| Formula | Case | Theory | Remark | Result |
|---|---|---|---|---|
| the gas-phase reaction HF + SiH(NH2)3 → H2 + SiF(NH2)3 | second reactant: a molecular model of a hydride on nitride; surface modeled: silicon nitride | PW6B95-D3(BJ)//ωB97X-D3(BJ) | not checked against measurements | reaction enthalpy at 298 K -156.9 kJ/mol |
| gas-phase reaction MoCpEt(CO)3 → MoCpH(CO)3 + C2H4 | - | ωB97M(2)//PBE0-D3(BJ) | not checked against measurements | reaction enthalpy at 298 K 54.7 kJ/mol |
| the gas-phase ligand exchange Pt(MeCp)(CH3)3 + SiH2I2 → Pt(MeCp)(CH3)2I + SiH2ICH3 | - | PW6B95-D3(BJ)//ωB97X-D3(BJ) | not checked against measurements | reaction enthalpy at 298 K -49.0 kJ/mol |
| gas-phase oxidative-addition pathway from CoCl2 + H2 to CoH2Cl2 | - | PW6B95-D3(BJ)//ωB97X-D3(BJ) | the same calculation in ωB97M-V missed its lab check on transition metals' reaction enthalpies; a species has a lower, rearranged form; a species is a high-lying doublet, not what would really form | reaction enthalpy at 298 K 200.8 kJ/mol |
| gas-phase oxidative-addition pathway from Mo(CO)5 + HCl to MoHCl(CO)5 | - | CCSD(T)//ωB97X-D3(BJ) | the same calculation in ωB97M-V missed its lab check on transition metals' reaction enthalpies | reaction enthalpy at 298 K -78.3 kJ/mol |
| gas-phase abstraction from TaCl5 by CH3 to form TaCl4 and CH3Cl | - | PBE0-D3(BJ)//ωB97X-D3(BJ) | the same calculation in ωB97M-V missed its lab check on transition metals' reaction enthalpies; strong spin-orbit coupling is left out | reaction enthalpy at 298 K -0.2 kJ/mol |
| gas-phase reaction CHCCHCCHCHO → CHCCCCHCHO + H | - | ωB97M-V//PBE0-D3(BJ) | not checked against measurements | reaction enthalpy at 298 K 341.8 kJ/mol |
| gas-phase reaction Co(tmeda)Cl2 → Co(CH3N(CH2)CH2CH2N(CH3)CH3)Cl + HCl | tmeda: tetramethylethylenediamine | CCSD(T)//PBE0-D3(BJ) | not checked against measurements; a ground state's spin is unsure | reaction enthalpy at 298 K 262.4 kJ/mol |
| gas-phase reaction AlH2(OiPr) → AlH3 + Me2CO | - | CCSD(T)//PBE0-D3(BJ) | not checked against measurements | reaction enthalpy at 298 K 190.1 kJ/mol |
| the gas-phase reaction HfCl4 + Si(OOH)(OSiH3)3 → Hf(OOSi(OSiH3)3)Cl3 + HCl | second reactant: a molecular model of a hydroperoxide; surface modeled: silica | r2SCAN-D4//ωB97X-D3(BJ) | not checked against measurements; the new group bends back onto the metal, which a surface may not allow | reaction enthalpy at 298 K -28.5 kJ/mol |
| the gas-phase reaction TeH(NEt2) → TeH2 + EtN=CHMe | - | r2SCAN-D4//PBE0-D3(BJ) | not checked against measurements | reaction enthalpy at 298 K 17.3 kJ/mol |
| the gas-phase reaction CH3CH2OH + Si(OCH3)(OSiH3)3 → Si(OH)(OSiH3)3 + CH3CH2OCH3 | second reactant: a molecular model of a methoxy group; surface modeled: silica | PW6B95-D3(BJ)//ωB97X-D3(BJ) | not checked against measurements | reaction enthalpy at 298 K -15.7 kJ/mol |
| insertion reaction Ga(CH3)3 + SiF2 → Ga(SiF2CH3)(CH3)2 in the gas phase | - | CCSD(T)//ωB97X-D3(BJ) | - | reaction enthalpy at 298 K -153.2 kJ/mol |
| gas-phase reaction Sc(NEtMe)3 → ScH(NEtMe)2 + MeN=CHMe | - | r2SCAN-D4//PBE0-D3(BJ) | not checked against measurements | reaction enthalpy at 298 K 182.5 kJ/mol |
| the gas-phase ligand exchange WOF4 + SiH2Cl2 → WOClF3 + SiH2ClF | - | PW6B95-D3(BJ)//ωB97X-D3(BJ) | not checked against measurements | reaction enthalpy at 298 K -21.6 kJ/mol |
| gas-phase reaction PH2Ph → PH + C6H6 | - | PBE0-D3(BJ) | not checked against measurements; a structure keeps a stray imaginary mode | reaction enthalpy at 298 K 195.6 kJ/mol; reaction entropy at 298 K and 1 bar 119 J/(mol K) |